{"formula": "bare (110)-oriented copper surface", "case": "ordered monolayer of the amine C4H11N (R-NH2 → RNH2*, R = butyl), surface density 5.58 molecules per nm², 1 in each cell", "xc": "r2SCAN+rVV10 on rev-vdW-DF2 geometries", "remark": "this kind of calculation missed its lab check; such changes were mostly too negative; a thicker slab binds a little more weakly", "change in work function on coating [eV]": -2.75}
{"formula": "bare Au(111)", "case": "ordered monolayer of the phosphonic acid C6H7O3P (R-PO(OH)2 → RPO3* + H2, R = phenyl), 4.58 molecules per nm², 2 per cell", "xc": "rev-vdW-DF2", "remark": "this kind of calculation missed its lab check; such changes were mostly too negative; without the herringbone reconstruction", "change in work function on coating [eV]": -0.22}
{"formula": "4H-SiC (0001) bearing a single OH on each uppermost Si atom", "case": "ordered monolayer of the silanetriol C12H12O3Si (O-H* + R-Si(OH)3 → O-Si(OH)2R* + H2O, R = biphenyl-4-yl), surface density 3.49 molecules per nm², 2 in each cell", "xc": "r2SCAN+rVV10 on rev-vdW-DF2 geometries", "remark": "this kind of calculation missed its lab check; on the hexagonally stacked one of this polytype's two terraces; such changes were mostly too negative; the silanes aren't cross-linked; the uncoated slab has two close forms, which differ in work function", "change in work function on coating (the step in the vacuum level, with no band bending) [eV]": -0.67}
{"formula": "bare (111)-oriented platinum surface", "case": "ordered monolayer of the phosphonic acid C18H39O3P (R-PO(OH)2 → RPO3* + H2, R = octadecyl), surface density 5 molecules per nm², 1 in each cell", "xc": "r2SCAN+rVV10 on rev-vdW-DF2 geometries", "remark": "this kind of calculation missed its lab check; such changes were mostly too negative", "change in work function on coating [eV]": -1.65}
{"formula": "bare CoSi2(111), ending in a Si-Co-Si trilayer", "case": "ordered monolayer of the carboxylic acid C19H38O2 (R-COOH → RCOO* + ½ H2, R = octadecyl), surface density 4.1 molecules per nm², 2 in each cell", "xc": "optB88-vdW on rev-vdW-DF2 geometries", "remark": "this kind of calculation missed its lab check; such changes were mostly too negative; noisy by about 0.05 eV", "change in work function on coating [eV]": -2.46}
{"formula": "bare monoclinic HfO2(001)", "case": "ordered monolayer of the thiol C6HF5S (R-SH → RS* + H*, R = pentafluorophenyl, H* on a surface anion), 1.9 molecules per nm², 1 per cell", "xc": "BEEF-vdW on rev-vdW-DF2 geometries", "remark": "this kind of calculation missed its lab check; such changes were mostly too negative; the surface may rebuild to a lower form; the reference surface relaxed to a lower form", "change in work function on coating (the step in the vacuum level, with no band bending) [eV]": 0.49}
{"formula": "bare m-ZrO2(001) surface", "case": "ordered monolayer of the alcohol C4H10O (R-OH → RO* + H*, R = butyl, H* on a surface anion), surface density 3.73 molecules per nm², 1 in each cell", "xc": "optB88-vdW on rev-vdW-DF2 geometries", "remark": "this kind of calculation missed its lab check; such changes were mostly too negative; the surface may rebuild to a lower form", "change in work function on coating (the step in the vacuum level, with no band bending) [eV]": -1.30}
{"formula": "bare hexagonal La2O3(0001)", "case": "ordered monolayer of the sulfonic acid C12H26O3S (R-SO3H → RSO3* + H*, R = dodecyl, H* on a surface anion), 4.99 molecules per nm², 2 per cell", "xc": "r2SCAN+rVV10 on rev-vdW-DF2 geometries", "remark": "this kind of calculation missed its lab check; such changes were mostly too negative; includes a rearrangement of the surface", "change in work function on coating (the step in the vacuum level, with no band bending) [eV]": -1.19}
{"formula": "bare Ta(110)", "case": "ordered monolayer of the phosphonic acid C8H19O3P (R-PO(OH)2 → RPO3* + H2, R = octyl), 4.35 molecules per nm², 1 per cell", "xc": "rev-vdW-DF2", "remark": "this kind of calculation missed its lab check; such changes were mostly too negative", "change in work function on coating [eV]": -2.18}
{"formula": "bare tetragonal SrTiO3(001), SrO-ended", "case": "ordered monolayer of the thiol C10H5F17S (R-SH → RS* + H*, R = 1H,1H,2H,2H-perfluorodecyl, H* on a surface anion), 1.65 molecules per nm², 1 per cell", "xc": "BEEF-vdW on rev-vdW-DF2 geometries", "remark": "this kind of calculation missed its lab check; such changes were mostly too negative", "change in work function on coating (the step in the vacuum level, with no band bending) [eV]": 0.98}
{"formula": "unmodified GaN (10-10) surface", "case": "ordered monolayer of the alcohol C10H5F17O (R-OH → RO* + H*, R = 1H,1H,2H,2H-perfluorodecyl, H* on a surface anion), surface density 2.43 molecules per nm², 2 in each cell", "xc": "rev-vdW-DF2", "remark": "this kind of calculation missed its lab check; such changes were mostly too negative", "change in work function on coating (the step in the vacuum level, with no band bending) [eV]": -0.10}
{"formula": "unmodified MgO (100) surface", "case": "ordered monolayer of the amine C18H39N (R-NH2 → RNH2*, R = octadecyl), surface density 3.25 molecules per nm², 2 in each cell", "xc": "r2SCAN+rVV10 on rev-vdW-DF2 geometries", "remark": "this kind of calculation missed its lab check; such changes were mostly too negative", "change in work function on coating (the step in the vacuum level, with no band bending) [eV]": -1.27}
{"formula": "bare wurtzite ZnO(10-10)", "case": "ordered monolayer of the thiol C12H10S (R-SH → RS* + H*, R = biphenyl-4-yl, H* on a surface anion), 2.39 molecules per nm², 2 per cell", "xc": "optB88-vdW on rev-vdW-DF2 geometries", "remark": "this kind of calculation missed its lab check; such changes were mostly too negative", "change in work function on coating (the step in the vacuum level, with no band bending) [eV]": -0.69}
{"formula": "unmodified RuAl (110) surface", "case": "ordered monolayer of the carboxylic acid C12H22O2 (R-COOH → RCOO* + ½ H2, R = undec-10-enyl), surface density 5.32 molecules per nm², 2 in each cell", "xc": "rev-vdW-DF2", "remark": "this kind of calculation missed its lab check; r2SCAN+rVV10's magnetism here may be an artefact; such changes were mostly too negative", "change in work function on coating [eV]": -1.20}
{"formula": "unmodified TiN (100) surface", "case": "ordered monolayer of the sulfonic acid C6H6O3S (R-SO3H → RSO3* + ½ H2, R = phenyl), surface density 4.48 molecules per nm², 2 in each cell", "xc": "BEEF-vdW on rev-vdW-DF2 geometries", "remark": "this kind of calculation missed its lab check; such changes were mostly too negative", "change in work function on coating [eV]": 0.49}
{"formula": "bare α-Al2O3(1-102)", "case": "ordered monolayer of the carboxylic acid C11H5F17O2 (R-COOH → RCOO* + H*, R = 1H,1H,2H,2H-perfluorodecyl, H* on a surface anion), 2.74 molecules per nm², 2 per cell", "xc": "rev-vdW-DF2", "remark": "this kind of calculation missed its lab check; such changes were mostly too negative", "change in work function on coating (the step in the vacuum level, with no band bending) [eV]": -0.34}
{"formula": "unmodified NiAl (110) surface", "case": "ordered monolayer of C6H6O (R-OH → RO* + ½ H2, R = phenyl), surface density 4.33 molecules per nm², 2 in each cell", "xc": "r2SCAN+rVV10 on rev-vdW-DF2 geometries", "remark": "this kind of calculation missed its lab check; such changes were mostly too negative", "change in work function on coating [eV]": -1.45}
{"formula": "adsorbate-free β-phase Mo2N(001)", "case": "ordered monolayer of the thiol C8H18S (R-SH → RS* + ½ H2, R = octyl), surface density 5.54 molecules per nm², 1 in each cell", "xc": "optB88-vdW on rev-vdW-DF2 geometries", "remark": "this kind of calculation missed its lab check; r2SCAN+rVV10's magnetism here may be an artefact; such changes were mostly too negative; noisy by about 0.05 eV", "change in work function on coating [eV]": -1.32}
{"formula": "bare (111)-oriented aluminum surface", "case": "ordered monolayer of the phosphonic acid C12H27O3P (R-PO(OH)2 → RPO3H* + ½ H2, R = dodecyl), surface density 3.63 molecules per nm², 1 in each cell", "xc": "rev-vdW-DF2", "remark": "this kind of calculation missed its lab check; such changes were mostly too negative; a thicker slab binds a little more weakly", "change in work function on coating [eV]": -1.70}
{"formula": "bare (001) face of tetragonal W2N adopting the β-Mo2N structure", "case": "ordered monolayer of the phosphonic acid C8H19O3P (R-PO(OH)2 → RPO3H* + ½ H2, R = octyl), surface density 3.64 molecules per nm², 2 in each cell", "xc": "r2SCAN+rVV10 on rev-vdW-DF2 geometries", "remark": "this kind of calculation missed its lab check; such changes were mostly too negative", "change in work function on coating [eV]": -1.96}
{"formula": "adsorbate-free β-phase Ga2O3(010)", "case": "ordered monolayer of the alcohol C4H10O (R-OH → RO* + H*, R = butyl, H* on a surface anion), surface density 4.37 molecules per nm², 3 in each cell", "xc": "rev-vdW-DF2", "remark": "this kind of calculation missed its lab check; such changes were mostly too negative; includes a rearrangement of the surface", "change in work function on coating (the step in the vacuum level, with no band bending) [eV]": -1.25}
{"formula": "bare (111)-oriented silver surface", "case": "ordered monolayer of the alcohol C8H18O (R-OH → RO* + ½ H2, R = octyl), surface density 4.63 molecules per nm², 1 in each cell", "xc": "optB88-vdW on rev-vdW-DF2 geometries", "remark": "this kind of calculation missed its lab check; such changes were mostly too negative; noisy by about 0.05 eV", "change in work function on coating [eV]": -0.84}
{"formula": "clean rutile TiO2(110)", "case": "ordered monolayer of the amine C6H7N (R-NH2 → RNH2*, R = phenyl), surface density 2.61 molecules per nm², 1 in each cell", "xc": "optB88-vdW on rev-vdW-DF2 geometries", "remark": "this kind of calculation missed its lab check; sensitive to the slab's thickness; such changes were mostly too negative", "change in work function on coating (the step in the vacuum level, with no band bending) [eV]": -1.45}
{"formula": "unmodified ZrN (100) surface", "case": "ordered monolayer of the carboxylic acid C13H26O2 (R-COOH → RCOO* + ½ H2, R = dodecyl), surface density 3.18 molecules per nm², 1 in each cell", "xc": "BEEF-vdW on rev-vdW-DF2 geometries", "remark": "this kind of calculation missed its lab check; such changes were mostly too negative", "change in work function on coating [eV]": 0.15}
{"formula": "clean rutile SnO2(110)", "case": "ordered monolayer of the phosphonic acid C11H25O3P (R-PO(OH)2 → RPO3H* + H*, R = undecyl, H* on a surface anion), surface density 3.11 molecules per nm², 2 in each cell", "xc": "BEEF-vdW on rev-vdW-DF2 geometries", "remark": "this kind of calculation missed its lab check; sensitive to the slab's thickness; such changes were mostly too negative; a proton has passed between the heads, so the equation gives their average form", "change in work function on coating (the step in the vacuum level, with no band bending) [eV]": -1.27}
{"formula": "bare (111)-oriented iridium surface", "case": "ordered monolayer of the phosphonic acid C6H7O3P (R-PO(OH)2 → RPO3H* + ½ H2, R = phenyl), surface density 5.24 molecules per nm², 2 in each cell", "xc": "rev-vdW-DF2", "remark": "this kind of calculation missed its lab check; such changes were mostly too negative", "change in work function on coating [eV]": -3.18}
{"formula": "bare monoclinic WO3(001)", "case": "ordered monolayer of the carboxylic acid C8H8O2 (R-COOH → RCOO* + H*, R = benzyl, H* on a surface anion), 3.69 molecules per nm², 2 per cell", "xc": "optB88-vdW on rev-vdW-DF2 geometries", "remark": "this kind of calculation missed its lab check; such changes were mostly too negative; protons moved, so the layer isn't quite the equation's product", "change in work function on coating (the step in the vacuum level, with no band bending) [eV]": -2.09}
{"formula": "bare AlN(10-10)", "case": "ordered monolayer of the thiol C2H6S (R-SH → RS* + H*, R = ethyl, H* on a surface anion), 2.59 molecules per nm², 2 per cell", "xc": "BEEF-vdW on rev-vdW-DF2 geometries", "remark": "this kind of calculation missed its lab check; such changes were mostly too negative", "change in work function on coating (the step in the vacuum level, with no band bending) [eV]": -0.70}
{"formula": "H-terminated (111) face of diamond, one H on every top C atom", "case": "ordered monolayer of the alkyne C12H5F17 (C-H* + R-C≡CH → C-CH=CHR*, R = 1H,1H,2H,2H-perfluorodecyl), surface density 3.04 molecules per nm², 1 in each cell", "xc": "rev-vdW-DF2", "remark": "this kind of calculation missed its lab check; such changes were mostly too negative", "change in work function on coating (the step in the vacuum level, with no band bending) [eV]": 0.52}
{"formula": "bare (111)-oriented nickel surface", "case": "ordered monolayer of the phosphonic acid C11H26NO3P (R-PO(OH)2 → RPO3H* + ½ H2, R = 11-aminoundecyl), surface density 3.85 molecules per nm², 1 in each cell", "xc": "optB88-vdW on rev-vdW-DF2 geometries", "remark": "this kind of calculation missed its lab check; such changes were mostly too negative; noisy by about 0.05 eV", "change in work function on coating [eV]": -1.72}
{"formula": "bare Pd(111)", "case": "ordered monolayer of the carboxylic acid C11H5F17O2 (R-COOH → RCOO* + ½ H2, R = 1H,1H,2H,2H-perfluorodecyl), 2.54 molecules per nm², 1 per cell", "xc": "optB88-vdW on rev-vdW-DF2 geometries", "remark": "this kind of calculation missed its lab check; r2SCAN+rVV10's magnetism here may be an artefact; such changes were mostly too negative; noisy by about 0.05 eV; without spin, though the layer may be magnetic", "change in work function on coating [eV]": -0.41}
{"formula": "unmodified RuO2 (110) surface", "case": "ordered monolayer of the sulfonic acid C6H6O3S (R-SO3H → RSO3* + H*, R = phenyl, H* on a surface anion), surface density 2.55 molecules per nm², 1 in each cell", "xc": "BEEF-vdW on rev-vdW-DF2 geometries", "remark": "this kind of calculation missed its lab check; r2SCAN+rVV10's magnetism here may be an artefact; such changes were mostly too negative; without spin, though the layer may be magnetic", "change in work function on coating [eV]": -0.52}